bare α-Al2O3(0001), surface Al atom (bonded to 3 O, and to N of the adsorbate; 0.3 Å above the adsorbate-free surface's top heavy atom) beside intact adsorbed NH3, coverage 0.73 per nm²
functional: r2SCAN on r2SCAN+rVV10 geometries
Bader charge of Al (ground state): 2.47 e
Bader charge of Al (with the core hole, counting its charge): 2.95 e